First-principles data

formula  case  method  remark  result
gas-phase reaction Ge(NEt2)4 + H2O → Ge(NEt2)3(OH) + HNEt2  -  transition-state theory on ωB97M(2)//PBE0-D3(BJ)  not checked against measurements; the barrier from the reactants' complex may be much higher  log10(k′/s⁻¹), with k′ the pseudo-first-order rate constant at 100 Pa co-reactant and 200 °C -7.7; log10(k′/s⁻¹), with k′ the pseudo-first-order rate constant at 100 Pa co-reactant and 300 °C -6.1; log10(k′/s⁻¹), with k′ the pseudo-first-order rate constant at 100 Pa co-reactant and 400 °C -4.9
InGaZnO₄ (amorphous)  O atom (neighbours Ga at 1.87 Å (which has 4 O), Ga at 1.93 Å (4 O), Ga at 1.93 Å (4 O)), defect-free, quenched sample 3, 1 eV broadening, energy scale calibrated to ZnO's measured peak  LAK with a full core hole on r2SCAN geometries  not checked against measurements; a learned potential made the glass  O K-edge XANES peak height (absolute cross section, peak 1 of 3) 1.33 Mb; O K-edge absorption cross section at the 2nd of 3 peaks 0.53 Mb; O K-edge XANES peak cross-section (peak 3 of 3) 0.39 Mb
the reaction AlHCl* → AlH* + Cl* on Al-terminated RuAl(100)  -  r2SCAN+rVV10//rev-vdW-DF2  this method puts whole depositions too far uphill  reaction energy relative to isolated adsorbed species, without coadsorbate interactions 0.29 eV
hexafluorobutadiene adsorbed on hydroxylated anatase TiO2(001), with 4.7 terminal OH per nm²  coverage 0.78 per nm², intact  r2SCAN+rVV10  the real surface's reconstruction is left out  shortest H···F hydrogen-bond distance (surface O-H donor) 2.14 Å; largest C-F bond length change upon adsorption 0.012 Å
gas-phase dissociative ionization e⁻ + n-Si4H10 → SiH3SiH2SiH2⁺ + SiH3 + 2 e⁻  parent molecule: tetrasilane  r2SCAN-D4//ωB97X-D3(BJ)  not checked against measurements  thermochemical threshold at 0 K 9.89 eV
a-In–Ga–Zn–O with cation ratio In:Ga:Zn = 1:3:6  O atom (bonded to 1 In and 2 Ga at 1.82 to 2.13 Å), defect-free, quenched sample 4  r2SCAN  such values missed their lab check; a learned potential made the glass  ¹⁷O quadrupole coupling constant (C_Q) 4.79 MHz; η (EFG) 0.87
amorphous HfO₂ surface with an OH density of 6.7 nm⁻²  reaction [C5H9O2]* + HfCp(NMe2)3 → NMe2* + [C5H9O2]Hf(C5H5)(NMe2)2* (HfCp(NMe2)3 = (cyclopentadienyl)tris(dimethylamido)hafnium) at a full inhibitor layer of pivalic acid (bound by tBuCOOH + OH* → C5H9O2* + H2O; 3.3 per nm²), 1.19 nm² cell  HSE06-D3(BJ)//r2SCAN+rVV10  not checked against measurements; from a constrained structure, not a true saddle; one patch of a glass that a learned potential made  transition-state energy relative to the separated reactants 2.24 eV; activation barrier from the adsorbed state 2.93 eV
(001) surface of non-polar orthorhombic (Pbcn) ZrO2  with water at a chemical potential of -1.5 eV from a free molecule's energy at 0 K, lowest termination found  r2SCAN+rVV10  not checked against measurements; the Pbcn crystal isn't quite a minimum  water coverage 7.1 H2O per nm²
PO(OMe)3 adsorbed on hydroxylated α-Al2O3(0001), with 15.3 bridging OH per nm²  coverage 0.73 per nm², intact  rev-vdW-DF2//r2SCAN+rVV10  not checked against measurements  adsorption energy (negative if bound) -0.73 eV
gas-phase negative ion formation via e⁻ + PtOCl₂ → PtCl₂⁻ + O  -  ωB97M-V//ωB97X-D3(BJ)  not checked against measurements; a ground state's spin is unsure  thermochemical threshold at 0 K -1.28 eV
SiI2N(C(CH3)(NCH3))(CH3) adsorbed on Co/Si-terminated CoSi2(110)  -  rev-vdW-DF2  some starts fell apart, so it may be short-lived  net QTAIM charge on the adsorbate -0.31 e; adsorption-induced work function change at a coverage of one adsorbate per 1.21 nm² -0.82 eV; highest-frequency harmonic mode of the adsorbate 3068 cm^-1
a-In–Ga–Zn–O with cation ratio In:Ga:Zn = 3:1:2  In atom (bonded to 5 O; to 6 O without the defect; 3.63 Å from the defect) at interstitial H (charge -1; as a hydroxyl; nearest metals Zn at 2.2 Å, In at 2.4 Å, In at 2.6 Å, In at 2.7 Å and Ga at 3.0 Å)  LAK on r2SCAN geometries  such values missed their lab check, which had only other elements; a learned potential made the glass; metals trap two of the electrons, and in HSE06 such forms are almost never as stable as charge +1  ¹¹⁵In C_Q -188 MHz
amorphous indium gallium oxide with an atomic In:Ga ratio of 3:1  O atom (bonded to 4 In; 3.55 Å from the defect) at an O vacancy (charge +2; the missing O was bonded to 3 In; nearest metals In at 2.3 Å, In at 2.5 Å, In at 2.6 Å, In at 2.6 Å and Ga at 3.5 Å)  r2SCAN  not checked against measurements; a learned potential made the glass; without the cell's charged background, about 0.2 eV higher per unit of positive charge; with the core hole its sign may differ  ΔEB(O 1s, initial state) with respect to the pristine-film O average 0.17 eV; O 1s BE shift (initial state only, same atom, defective minus pristine) -0.24 eV
amorphous SiO2 with 4.1 OH per nm²  reaction O-SiH3* + H2O → O-SiH2(OH)* + H2 (co-reactant's ligand exchange; following O-H* + SiH3(NiPr2) → O-SiH3* + HNiPr2; the grafted Si is bonded to one O of the surface), 1.45 nm² cell  ωB97M-V//r2SCAN+rVV10  r2SCAN+rVV10 missed its lab check on barriers; one patch of a glass that a learned potential made  activation energy from the adsorbed state 1.39 eV; transition-state energy relative to the separated reactants 0.77 eV; reverse reaction barrier relative to the adsorbed product state 2.03 eV
the gas-phase dissociation CuCl(C2Me2) → CuCl + MeC≡CMe  C2Me2: 2-butyne  PBE0-D3(BJ)//ωB97X-D3(BJ)  not checked against measurements  energy required to break the bond at T = 0 K 1.82 eV
single H atom adsorbed on the bare Ta-terminated θ-TaN(0001) surface  -  RPBE  not checked against measurements  adatom binding energy relative to the free atom (negative = bound) -3.480 eV
aqueous [Ge(C2O4)2(H2O)2]  octahedral, singlet, ligand bound by 4 carboxyl O; ligand, in any protonation state: oxalate  B3LYP-D4/C-PCM with no outer waters  -  bond distance d(O–H) for the H with the most positive atomic charge 0.977 Å; ZPE correction 278.4 kJ mol⁻¹; germanium coordination number (CN) 6
atomic Cl adsorbed on AlN(10-10), with one F on each top Al and one H on each top N  coverage 1.08 per nm²  rev-vdW-DF2//r2SCAN+rVV10  not checked against measurements  adsorption energy (negative if bound) -0.32 eV; binding energy relative to ½ Cl₂ (negative = more stable than ½ Cl₂) 1.10 eV
bare Mo(110)  reaction MeSO3H → O3SMe* + H* (by O-H scission; MeSO3H = methanesulfonic acid), 1.12 nm² cell, gas at 10 Pa  transition-state theory on r2SCAN+rVV10  this method missed its lab check on sticking probabilities; a lower, reacted state exists; an upper limit; no saddle was found  log10 of the net turnover frequency in s⁻¹ at 150 °C, neglecting competing reactions 4.4; log10 of the net turnover frequency in s⁻¹ at 250 °C, neglecting competing reactions 4.4; log10 of the net turnover frequency in s⁻¹ at 350 °C, neglecting competing reactions 4.3; log10 of the net turnover frequency in s⁻¹ at 450 °C, neglecting competing reactions 4.3
t-phase HfO₂ (P42/nmc) with 6.25% Eu (cation-site basis) and 1.56% compensating O vacancies (O-site basis)  stress-free, one quasi-random Hf30Eu2O63 cell  r2SCAN+rVV10  the tetragonal cell is distorted, and is tetragonal only on average; the cell is held, and may deform if free  effective polar optical phonon frequency 197 cm^-1
MoCl₄ + OH dissociation channel of the isolated MoCl₄(OH) molecule  -  r2SCAN-D4//ωB97X-D3(BJ)  not checked against measurements  energy required to break the bond at T = 0 K 2.65 eV
gas-phase negative ion formation via e⁻ + BF₂(OH) → BF(OH)⁻ + F  -  B2GP-PLYP-D3(BJ)//ωB97X-D3(BJ)  not checked against measurements  thermochemical threshold at 0 K 6.53 eV
dissociative ionization of gaseous YO by electron impact to give Y + O⁺ + 2 e⁻  -  B2GP-PLYP-D3(BJ)//ωB97X-D3(BJ)  not checked against measurements; an atom's spin-orbit lowering may be too small  thermochemical threshold at 0 K 20.87 eV
Al₀.₂₅Ga₀.₇₅N coherently grown on (0001)-oriented GaN  N atom (bonded to 1 Al at 1.89 Å and 3 Ga at 1.95 Å; 5.1 Å from the defect's centre; 4.2 Å into the Al0.25Ga0.75N from the interface at the N face (000-1) of GaN) at an N vacancy (charge 0; spin moment 1 μB; 0.9 Å into the GaN from the interface at the N face (000-1) of GaN) in a stack  PBEsol ΔSCF on HSE06 geometries  atoms' shifts narrowly missed their lab check; one small model of the interface; the alloy is an ordered stand-in; includes this model's interface dipole  initial-state component of the N 1s binding-energy shift, referenced to the average peak position inside the pristine GaN -0.20 eV; core-hole relaxation part of the N 1s chemical shift with respect to the mean line inside the defect-free GaN 0.11 eV